| Compound | Symmetry | Case | Theory | Remark | Result |
|---|---|---|---|---|---|
| hydroxylated α-cristobalite SiO2(101) (single silanols, 4.9 OH/nm²) | - | C atom (in C8H12Ir; bonded to H, 2 C and Ir; one of 4 alike) of the adsorbed product of the step O-H* + Ir(EtCp)(cod) → O-Ir(cod)* + EtCpH (cod = 1,5-cyclooctadiene), coverage 0.61 × 10¹⁴ cm⁻² | r2SCAN ΔSCF on r2SCAN+rVV10 geometries | its lab check passed, but had no case like this; the product may have lower forms | C 1s core-electron binding energy (CEBE) from the adsorbate-free substrate's vacuum level on a scale anchored to one measured line 289.95 eV |
| NH3 adlayer on the Sc/Si-terminated ScSi(010) surface (c < a < b) | - | periodic surface cell of 1.16 square nanometres | harmonic free energies on r2SCAN+rVV10//rev-vdW-DF2 | not checked against measurements; rough, and ignores reactions | coverage in equilibrium with 10 Pa of NH3 at 200 °C 0.9 per nm²; coverage in equilibrium with 10 Pa of NH3 at 300 °C 0.0 per nm²; coverage in equilibrium with 10 Pa of NH3 at 400 °C 0.0 per nm² |
| binding of Cl⁻ to [ZnCl2(H2O)2] in water to give [ZnCl3(H2O)]⁻ and H2O | - | - | ωB97M-V/C-PCM//B3LYP-D4 with no outer waters | the same calculation in ωB97M-V/SMD missed its lab check | binding constant expressed as log10 K at 25 °C 6.9 |
| 2H-WS2 (space group P63/mmc) with P replacing 2.08% of the S atoms (7.7×10²⁰ cm⁻³) | - | bulk layered structure, periodically repeated neutral impurities, r2SCAN+rVV10 lattice of the pure host, spin-orbit coupling not included | LAK on r2SCAN+rVV10 geometries | the same calculation in HSE06 missed its lab check | theoretical Eg(charged) − Eg(neutral) for the undoped host with as many holes in jellium 0.003 eV; conductivity effective mass of the undoped host with an equal hole concentration in jellium 0.777 m_0; unscreened Drude plasma frequency of the pure host with equivalent jellium-compensated hole doping 1.17 eV |
| low-density a-InGaZnO4 model with ρ = 4.75 g·cm⁻³ | - | O atom (neighbours In at 2.07 Å (which has 5 O), In at 2.15 Å (6 O), In at 2.17 Å (4 O), In at 2.27 Å (6 O); 2.79 Å from the defect) at an O vacancy (charge +1; the missing O was bonded to 3 In; nearest metals In at 2.0 Å, In at 2.2 Å, In at 2.3 Å, Ga at 3.3 Å and Ga at 3.7 Å) | HSE06 on r2SCAN geometries | a learned potential made the glass; this form is never the stable one in HSE06 | integrated s spin density within the atom's PAW sphere 0.010 electrons; p component of the local spin magnetization in the PAW sphere 0.079 electrons |
| gaseous GeHCl2⁻ | - | singlet, anion of: dichlorogermyl radical | ωB97X-D3(BJ) | - | d(Ge–H) 1.602 Å; distance from central Ge to ligand Cl 2.316 Å; θ(Cl–Ge–Cl) 99 deg; minimum bond angle θ(Cl–Ge–H) 92 deg; widest angle at germanium between Ge–Cl and Ge–H bonds 93 deg |
| AlMe2(OiPr) adsorbed on hydroxylated monoclinic HfO2(-111), with 2.3 terminal OH, 2.3 bridging OH and 2.3 H2O per nm² | - | coverage 0.76 per nm², intact | RPBE-D3//r2SCAN+rVV10 | not checked against measurements; counts from the monomer, though the vapour can be largely dimers | Ead (negative values indicate attraction to the surface) -1.80 eV |
| silicon-I | - | diffusion of Si-site Sn via Si vacancies, path: the lowest for long-range travel, charge -1 | HSE06 | the same calculation in r2SCAN missed its lab check | pressure derivative of the migration barrier, dE_m/dP -4.9 Å3; strain derivative of the migration barrier for biaxial strain in the (001) plane (tensile positive), minimum over orientations 4 meV/%; maximum ∂Em/∂ε_biax over orientations, (001) plane, tensile strain positive 87 meV/%; min. dE_m/dε over orientations (uniaxial stress ∥ [110], tensile ε > 0) -79 meV/%; max. dE_m/dε over orientations (uniaxial stress ∥ [110], tensile ε > 0) 96 meV/% |
| hexagonal niobium monosulfide (NbS) | P-6m2, #187 | monocrystalline with (10-10) top facet, current flow in the plane of that facet and normal to [-12-10], zero surface specularity | r2SCAN + a Boltzmann size-effect model | not checked against measurements; its bulk resistivity comes from a calculation that missed its lab check | thin-film resistivity at 295 K and 5 nm thickness 17.6 micro-ohm cm; thin-film resistivity at 295 K and 10 nm thickness 15.2 micro-ohm cm; thin-film resistivity at 295 K and 20 nm thickness 14.0 micro-ohm cm |
| amorphous indium-zinc oxide (1:5 In:Zn) | - | H atom (neighbours Zn at 1.81 Å (which has 4 O), In at 2.05 Å (5 O); nearest O at 2.29 and 2.46 Å) with the most spin in its sphere at interstitial H (charge 0; as H on metal; nearest metals Zn at 1.8 Å, In at 2.0 Å, Zn at 2.8 Å, Zn at 2.9 Å and Zn at 3.0 Å) | LAK on r2SCAN geometries | a learned potential made the glass; the structure isn't a minimum in HSE06; this form is never the stable one in HSE06 | integrated s spin density within the atom's PAW sphere 0.217 electrons |
| inward diffusion of O at the Rh(111) surface | - | the most weakly bound atom of an adsorbed layer of 5.3 O atoms/nm² (3 per cell), with the others left on the surface, from its most stable site on the surface to that up to 2.15 Å deep | RPBE + harmonic transition-state theory on rescaled rev-vdW-DF2 geometries and vibrations | not checked against measurements | log₁₀(k/s⁻¹) at 200 °C -11.0; log₁₀(k/s⁻¹) at 300 °C -6.9; log₁₀(k/s⁻¹) at 400 °C -4.0 |
| cubic gallium phosphide | - | interstitial H (H_i), charge -1, C3v symmetry, local vibrational mode: the highest of 2, mainly a stretch of Ga-H | HSE06 at r2SCAN's lattice | rough, as the stretch pulls hard on its neighbours | harmonic mode frequency ω (64-site supercell, Brillouin zone sampled at one point) 1290 1/cm |
| sigma-3 [1-10] tilt boundary joining the (55-1) plane of one bcc Mo grain to the (117) plane of the other | - | - | PBEsol + Landauer transport | the same calculation in r2SCAN missed its lab check | area-normalized resistance 0.884 fΩ m²; mean electron reflection probability for incidence from the (55-1) grain 51.1 %; mean electron reflection probability for incidence from the (117) grain 53.5 %; area-normalised Landauer conductance, G/A 0.5918 ×10¹⁵ S/m² |
| AlN (wurtzite), Gd content 33.3% of cation sites | - | (0001) film, biaxial strain ε = +3%, one Al32Gd16N48 quasirandom cell, no domain walls | r2SCAN+rVV10 | not checked against measurements | elastic tensor component C11 221 GPa; elastic tensor component C12 106 GPa; elastic tensor component C13 108 GPa; elastic tensor component C33 212 GPa; elastic tensor component C44 84 GPa |
| alpha-alumina | R-3c, #167 | O-C pair (O_i–C_Al), charge +2, spin 1/2, about C1 symmetry, nucleus: O with 4 Al at 1.84 to 2.10 Å, 2.27 Å from the atom with the most spin | HSE06 | - | ¹⁷O A_iso -25.9 MHz; anisotropic ¹⁷O hyperfine coupling constant b (A∥ = a + 2b) -15.5 MHz; ¹⁷O NQCC 2.62 MHz; asymmetry parameter of the electric-field-gradient (EFG) tensor 0.43; ∫(ρ↑ − ρ↓) dV over the atom's Voronoi cell 0.086 electrons; PAW-sphere s spin population of the atom 0.004 electrons |
| 4H-SiC (P63mc) with Ga on 6.25% of the Si sites (3.0×10²¹ cm⁻³) | - | periodic array of neutral dopants, site beside 4 C (hexagonal), at the undoped r2SCAN lattice, site symmetry 3m, no spin-orbit coupling | LAK on r2SCAN geometries | not checked against measurements; another form is close in energy, and other methods may prefer it; its carriers are neither clearly free nor bound | doping-induced conduction band edge shift (aligned at the host cores) 0.197 eV; fraction of spectral weight preserved at the conduction band edge 96 %; gallium character of the conduction band edge 2.5 % |
| product complex of the vapor-phase ligand redistribution SnCl2 + Al(CH3)3 → Sn(CH3)Cl + Al(CH3)2Cl | - | calculated as a singlet | ωB97X-D3(BJ) | - | distance between the Sn and Cl atoms whose bond is broken in the reaction 2.60 Å; Sn-Cl Mayer bond order (bond broken by the reaction) 0.50; distance between the Al and C atoms whose bond is broken in the reaction 4.03 Å; Al-C Mayer bond order (bond broken by the reaction) 0.00; d(Sn–C) for the bond formed by the reaction 2.16 Å; Mayer bond order of the Sn–C bond formed in the reaction 1.07 |
| the reaction CoCp(CO)* → Co(Cp)* + CO* on Co/Si-terminated CoSi(100) | - | - | r2SCAN+rVV10//rev-vdW-DF2 | this method puts whole depositions too far uphill; the slab's lower magnetic state isn't used | reaction energy for separately adsorbed reactants and products -0.68 eV |
| Zr_Ni in NiAl(110) (Al/Ni-terminated, site depth 0.2 Å) | - | - | rev-vdW-DF2 | this method missed its lab check on pure metals | Zr_Ni defect formation energy (μ_Zr from solid Zr, μ_Ni from ferromagnetic bulk Ni) 1.05 eV; energy of the impurity at this site relative to the same kind of site 4.2 Å deep (negative means more stable here) -1.44 eV |
| tetragonal magnesium fluoride | - | H dopant on a F site (H_F) | DD-RSH-CAM | the host's gap may be too wide | charge-state transition level (0/2+) referenced to the VBM 7.54 eV; charge-state transition level (0/2+) under the CBM 6.66 eV |
| free-standing 2H-MoSe2 monolayer containing Hf_Mo beside V_Se | - | - | dielectric-dependent range-separated hybrid r2SCAN | such values missed their lab check | charge-state transition level (2-/-) referenced to the VBM 1.81 eV; charge-state transition level (2-/-) under the CBM 0.63 eV; position of the -1/-2 defect transition level relative to E_vac -4.18 eV |
| aluminum vacancy at the aluminum-terminated (101) face of Al3Nb in the D022 structure | - | bulk-truncated surface, most stable termination | RPBE | the same calculation in r2SCAN missed its lab check on pure metals' adatoms; this ideal face wouldn't be stable in equilibrium | migration barrier along [010] 0.67 eV; migration barrier across [010] 0.76 eV |
| zinc-blende-type GaN alloyed with Hf, with cation-site fractions of 18.8% Hf and 6.25% compensating vacancies | - | zero external stress, random alloy modelled by one Ga36Hf9N48 SQS | HSE06 on r2SCAN+rVV10 geometries | not checked against measurements | E_VBM − E_VBM(wurtzite), aligned at the anions -0.28 eV; ΔCBM vs. wurtzite, anion alignment -0.19 eV |
| gas-phase reaction SiCl3OCH(CH2N(CH3)2)(CH3) → CH3N(CH3)CH2CHCH2 + SiCl3OH | - | - | PBE0-D3(BJ) | the same calculation in ωB97M-V missed its lab check on main-group barriers | one-step enthalpy of activation, 298 K 223.5 kJ/mol; activation entropy ΔS‡ at 298 K, 1 bar, one step 6 J/(mol K) |